DFT results

Formula	Symmetry	System	Functional	Remark	Result
Zr5Pb3P	P63/mcm	Se substituting for P, 1 in 4	MS1	doubtful: it includes the strain energy of another functional's geometry	substitution energy 0.40 eV
Sn2Te	P2_1/m	-	rVV10	-	bulk modulus K 29 GPa
LuY2Fe9	R-3m	-	DFT-r2SCAN	-	ΔH_f -0.01 eV/atom
ZnAu3Ba4	Pmm2	-	DFT-r2SCAN	-	electronic density of states near the Fermi level (within about 0.4 eV) 0.744 states/eV per atom
Pb3Sn2S3Se2	Cm	neutral Se vacancy (next to 6 Pb), 30-atom cell	DFT-HSE06	-	calculated max. energy gap near E_F 0.569 eV; calculated ε(lowest unoccupied) − ε(highest occupied) 0.569 eV
SrNiGe2	R-3m	-	DFT-HSE06	-	electronic density of states near the Fermi level (within about 0.2 eV) 0.254 states/eV per atom; average electron speed at the Fermi level 8.322 10⁵ m/s
Mg2Pb2Se3Te	P1	neutral Mg-on-Pb antisite (next to 5 Se and 1 Te), 32-atom cell	DFT-r2SCAN	-	calculated max. energy gap near E_F 1.638 eV; calculated ε(lowest unoccupied) − ε(highest occupied) 1.638 eV
calcite-type ytterbium borate	-	v(B)^0, 40-atom cell, chemical potentials of the pure elements	PET-OMat-S+D3(BJ) (machine-learned potential)	-	E_f 10.42 eV